| Formula | Case | Method | Remark | Result |
|---|---|---|---|---|
| gaseous tetrakis(diethylamido)titanium (Ti(NEt2)4) | C atom (bonded to 3 H and C; one of 8 alike), single molecule in vacuum | r²SCAN+rVV10 | - | bond length C-H 1.09 Å; bond length C-C 1.53 Å |
| Si(100)-(2×1):H with H–Si–Si–H dimers | C atom (in C6H15O3Si; bonded to 3 H and C; one of 3 alike) of the adsorbed product of the step Si-H* + Si(OEt)4 → Si-Si(OEt)3* + EtOH, surface coverage 0.85 nm⁻² | r²SCAN+rVV10 | the product may have lower forms | bond length C-H 1.09 Å; bond length C-C 1.51 Å; height above the adsorbate-free surface's top heavy atom 4.3 Å |
| pristine monoclinic ZrO2(-111) | C atom (in C9H24HfN3; bonded to 2 H, N and C; one of 3 alike) of the adsorbed product of the step Hf(NEtMe)4 → Hf(NEtMe)3* + NEtMe*, surface coverage 0.75 nm⁻² | r²SCAN+rVV10 | the product may have lower forms | bond length C-H 1.10 Å; bond length C-N 1.46 Å; bond length C-C 1.53 Å; height above the adsorbate-free surface's top heavy atom 2.3 Å |
| gaseous N,N'-diisopropylformamidine (HiPr-fmd) | C atom (bonded to H, N and 2 C; C-N 1.46 Å, C-C 1.52 to 1.53 Å), isolated molecule | r²SCAN+rVV10 | - | bond length C-H 1.09 Å |
| (100) surface of Si0.5Ge0.5 with each dimer capped by OH at silicon and H at germanium, the groups alternating sides along the row | C atom (in C5H8O2; bonded to H and 2 C) of reacted acetylacetone (enol) (inserted into a surface Ge-Si bond), surface coverage 0.82 nm⁻² | r²SCAN+rVV10 | one random arrangement of the alloy; other products may be lower | bond length C-H 1.09 Å; shortest bond length C-C 1.35 Å; longest bond length C-C 1.50 Å; height above the adsorbate-free surface's top heavy atom 1.1 Å |
| bare α-Al2O3(0001) | C atom (in C4H12NSi; bonded to 3 H and Si; C-Si 1.86 Å) of the adsorbed product of the step SiMe2(NMe2)2 → SiMe2(NMe2)* + NMe2*, coverage 0.73 per nm² | r²SCAN+rVV10 | the product may have lower forms | bond length C-H 1.09 Å; height above the adsorbate-free surface's top heavy atom 2.5 Å |
| bare (010) surface of NiSi (space group Pnma, b < a and b < c) | C atom (in C4H10Al; bonded to 2 H, C and Al) of reacted AlEt3 (split into C4H10Al (on Ni) and C2H5 (on Si)), surface coverage 0.89 nm⁻² | r²SCAN+rVV10 | the thin slab distorts; the surface is metastable, as it has a lower form; other products may be lower | bond length C-H 1.10 Å; bond length C-C 1.53 Å; bond length C-Al 1.97 Å; height above the adsorbate-free surface's top heavy atom 3.5 Å |
| gaseous (tert-butyl)phosphine (PH2(tBu)) | C atom (bonded to 3 H and C; one of 3 alike), isolated molecule | r²SCAN+rVV10 | - | bond length C-H 1.09 Å; bond length C-C 1.53 Å |